Computed values

BEEF-vdW gives NiMg₂S₂O₂ (space group Cmmm, No. 65) a magnetization M of 0.1 μ_B/atom.